β-phase Si₃N₄(0001) with surface group densities of 6.0 nm⁻² (NH₂) and 6.0 nm⁻² (NH), reaction N-H* + N-Hf(NH2)3* → (N)2Hf(NH2)2* + NH3 (condensation; following N-H* + HfCl4 → N-HfCl3* + HCl and then N-HfCl3* + NH3 → N-HfCl2(NH2)* + HCl and then N-HfCl2(NH2)* + NH3 → N-HfCl(NH2)2* + HCl and then N-HfCl(NH2)2* + NH3 → N-Hf(NH2)3* + HCl; the grafted Hf is bonded to one N and two NH2 of the surface), 1.50 nm² cell by HSE06-D3(BJ)//r2SCAN+rVV10 (remark: not checked against measurements) -> reaction energy (to the separated products) -0.02 eV, reaction energy (to the separated products, at the best site found) -0.06 eV, reaction energy (to the adsorbed products, before desorption) -0.37 eV, desorption energy of the gaseous product 0.35 eV
4H-SiC in P63mc, Au on C's site, 4H polytype, hexagonal (h) C site, charge +3, no free-carrier scattering, 1e20 defects/cm³, 300 K, relaxation-time approximation by r2SCAN + T-matrix and Boltzmann transport (remark: this method missed its lab check on dopants that give free carriers; the defect's scattering is probably a little low) -> phonon frequency (below which 50% of the heat is carried) 5.5 THz, phonon mean free path (below which 50% of the heat is carried) 150 nm
Mg-Ti co-doped wurtzite AlN with 8.33% Mg and 8.33% Ti on the cation sites, (0001) film at +1% biaxial strain, one quasi-random Al40Mg4Ti4N48 cell by r2SCAN+rVV10 (remark: not checked against measurements) -> lattice constant a 3.178 Å, lattice constant c 4.941 Å
SiGe (F-43m) with In on 6.25% of the Ge sites (1.5×10²¹ cm⁻³), ordered alloy, periodic array of neutral dopants, at the undoped r2SCAN lattice, no spin-orbit coupling by TASK on r2SCAN geometries (remark: not checked against measurements) -> Fermi level below the valence band edge 0.447 eV, Fermi level below the conduction band edge 1.380 eV
the reaction AlH3Cl* + Cu* → AlH2Cl* + CuH* on Al-terminated θ-CuAl2(001) by harmonic transition-state theory on optB88-vdW//rev-vdW-DF2 (remark: the same calculation in rev-vdW-DF2 missed its lab check on barriers; the surface itself rearranges; the saddle has no imaginary mode on a rigid slab) -> log10 of the forward rate constant in s⁻¹ (200 °C, per site at unit coverages) 10.1, log10 of the forward rate constant in s⁻¹ (300 °C, per site at unit coverages) 10.6, log10 of the forward rate constant in s⁻¹ (400 °C, per site at unit coverages) 10.9
molybdenum diphosphide in Cmc2₁ by optB88-vdW//rev-vdW-DF2 (remark: not checked against measurements) -> harmonic free energy of formation at 200 °C (from solid Mo and black phosphorus) -0.483 eV/atom, harmonic free energy of formation at 300 °C (from solid Mo and black phosphorus) -0.477 eV/atom, harmonic free energy of formation at 400 °C (from solid Mo and black phosphorus) -0.471 eV/atom
H-transfer step from adsorbed CH₃ to the Mo(110) surface, CH₃* → CH₂* + H* by r2SCAN+rVV10//rev-vdW-DF2 (remark: not checked against measurements) -> reaction energy (each species adsorbed separately) -0.32 eV
amorphous HfO₂ surface with an OH density of 6.7 nm⁻², reaction [C5H7O2]* + Hf(OtBu)4 → OtBu* + [C5H7O2]Hf(OtBu)3* (Hf(OtBu)4 = tetrakis(tert-butoxo)hafnium) at a full inhibitor layer of acetylacetone (enol) (bound by Hacac + OH* → C5H7O2* + H2O; 3.3 per nm²), less one molecule per cell,, 1.19 nm² cell by optB88-vdW//r2SCAN+rVV10 (remark: not checked against measurements; an unconfirmed saddle; crowded by its periodic images; one patch of a glass that a learned potential made) -> activation barrier (from the adsorbed state) 1.84 eV
a-SiO₂ (4.1 OH/nm²), band of the C-H stretch of CH bonded to two C and Hf (5 modes per cell) at the reacting site after the step O-H* + O-Hf(C5H5)(NMe2)2* → (O)2Hf(C5H5)(NMe2)* + HNMe2 (earlier: HfCp(NMe2)3 binds at O-H and loses NMe2 as HNMe2), 1.5 nm² cell by PBEsol (remark: not checked against measurements; one small patch, and a learned potential made the glass; the product may have lower forms) -> infrared intensity (per cell, field normal to the surface) 8.5 km/mol
the reaction cyclo[C(CH3)CH2CH2CH2CH2]* → cyclo[C(CH3)CH2CH2CH2CH]* + H* on Si-terminated PtSi(011) (axes b < a < c) by rev-vdW-DF2 (remark: not checked against measurements) -> reaction energy (each species adsorbed separately) -0.32 eV
LaOsSi3 in I4mm, r2SCAN structure by r2SCAN + spin-orbit coupling -> mean Fermi velocity 5.71 ×10⁵ m/s
HCP Ru(0001)–FCC Rh(111) contact, the lowest in energy of 3 small samples, listed from the bottom up, strained by up to 0.3%, close-packed rows parallel, with about 50% of the atoms exchanged at random between the two interfacial planes by r²SCAN (remark: this method missed its lab check; the mixing is imposed, and needn't be stable; it has moments that may be an artifact) -> work of adhesion (between the lower Ru and the upper Rh, including the energy of unmixing) 5.06 J/m²
elementary step *WBr₅ + *Si(CH₃)₃ → *WBr₄ + *SiBr(CH₃)₃ on the W(110) surface by rev-vdW-DF2 (remark: this method puts whole depositions too far uphill) -> reaction energy (each species adsorbed separately) 0.55 eV
interstitial O at the coincidence interface of Si-terminated NiSi2(111) with Si-terminated 3C-SiC(111), one solute atom per 1.13 nm², matched at 9:13 surface cells, rotated by 13.9°, SiC strained by 2.9% and 2.9% by r²SCAN (remark: not checked against measurements; an idealized interface, with no sites tried inside the SiC) -> segregation energy from an interstitial site in bulk NiSi2 (negative if bound) (most stable site) -2.30 eV
one Mo interstitial in carbon-doped oxide (SiCOH) with a methyl-to-Si ratio of 1/3, charge +1, mean over cells by HSE06 on r2SCAN geometries (remark: not checked against measurements; the glass is a bond-switching model) -> barrier to migrate 10 Å from its lowest site 0.71 eV
bare β-Ga2O3(010), reaction Ga* + TaCl5(g) → [1 Ta in Ga's place, with 2 Cl adsorbed]* + GaCl3(g) at a top Ga atom (originally bonded to 3 O), 1.37 nm² cell by ωB97M-V//r2SCAN+rVV10 (remark: not checked against measurements; the surface is metastable, as it has a lower form) -> reaction energy of the conversion -4.63 eV
gaseous Ru(O)H, name: hydridooxoruthenium by binary-encounter-Bethe (BEB) theory on Hartree-Fock orbitals with an ωB97M-V threshold (remark: not checked against measurements; Hartree-Fock's electronic state may differ from DFT's) -> electron-impact ionization rate coefficient (Maxwellian electrons, kT = 2 eV) 1.9e-16 m³/s, electron-impact ionization rate coefficient (Maxwellian electrons, kT = 3 eV) 1.5e-15 m³/s, electron-impact ionization rate coefficient (Maxwellian electrons, kT = 5 eV) 9.2e-15 m³/s, electron-impact ionization rate coefficient (Maxwellian electrons, kT = 10 eV) 4.6e-14 m³/s
first intermediate in the aqueous cleavage of the Si-N bond of SiH3-NHSiH3 (a cluster model of hydrogen-rich nitride or polysilazane) by water, 3 further explicit waters, in pure water, associative path; at this point: adduct by B3LYP-D4/C-PCM -> Si-N distance (bond to the leaving group) 2.496 Å, Si-O distance (new bond) 1.719 Å, angle between the new bond and the bond to the leaving group 175 degrees
the Σ9 (110) twist grain boundary in fcc Al by LAK + Landauer transport (remark: the same calculation in r2SCAN missed its lab check) -> specific resistance 0.492 fΩ m², mean electron reflection probability 39.7 %, Landauer conductance per area 0.8064 ×10¹⁵ S/m²
amorphous In-Ga-Zn oxide (In:Ga:Zn = 3:1:1), O atom (bonded to 1 In and 3 Zn; 3.93 Å from the defect) at interstitial H (charge -1; as H on metal; nearest metals In at 1.9 Å, In at 2.1 Å, In at 2.9 Å, In at 3.2 Å and In at 3.7 Å) by r²SCAN (remark: such values missed their lab check; a learned potential made the glass; usually not the lowest form at this charge; includes a lasting rearrangement of the glass) -> quadrupole coupling C_Q of ¹⁷O -3.20 MHz, field-gradient asymmetry η 0.78
TiAl in P4/mmm, free-standing 0.76 nm diameter [110] nanowire, indices of the four-atom cell, 8 atoms per repeat, as Al4Ti4 by RPBE on rescaled r2SCAN geometries -> density of states at the Fermi level 1.20 states/(eV atom)
diamond cubic Si in Fd-3m, Pt on Si's site next to interstitial O, charge -1, Cs symmetry, local vibrational mode: the 2nd highest of 2, mostly of atoms other than the defect's O by HSE06 at r2SCAN's lattice -> harmonic wavenumber (64-site cell, one k-point) 597 cm-1
O vacancy near the interface of monoclinic-phase HfO₂(001) on an amorphous SiO₂ layer, 3.5 Å into the amorphous SiO2 from interface 2, at a site bonded to 2 Si by HSE06 (remark: one site in one model; includes a wider rearrangement of the stack; this method missed its lab check; includes rebonding) -> mass-weighted displacement ΔQ between the charge states (+2/0) 20.7 amu^½ Å
near-interface V_O at the cation-terminated In₀.₅Ga₀.₅As(001)/Al₂O₃ interface, 2.0 Å into the amorphous Al2O3 from interface 1, the upper cation-terminated (001) face of In0.5Ga0.5As against Al2O3, total charge +1, reaction: H in the O vacancy → the vacancy + H on a nearby anion by HSE06 (remark: one path at one site in one model; the products have a lower arrangement; not checked against measurements) -> reverse barrier 0.28 eV